DFT results

r2SCAN+rVV10 run on SnS-type SnSiSeTe monolayer with an upper Si–Se sublayer and a lower Sn–Te sublayer, fixed-cell uniform switching path, s the path length in the coordinates of every atom (remark: not checked against measurements; the gap closes away from the polar form, so it's sensitive to the k-mesh) finished: energy difference ΔE from the initial state, evaluated at s = 0.26 Å = 85.2 meV per 4-atom cell, energy difference ΔE from the initial state, evaluated at s = 0.49 Å = 275.8 meV per 4-atom cell, energy difference ΔE from the initial state, evaluated at s = 0.72 Å = 433.4 meV per 4-atom cell, energy difference ΔE from the initial state, evaluated at s = 0.99 Å = 571.4 meV per 4-atom cell, energy difference ΔE from the initial state, evaluated at s = 1.26 Å = 706.4 meV per 4-atom cell, energy difference ΔE from the initial state, evaluated at s = 1.55 Å = 531.1 meV per 4-atom cell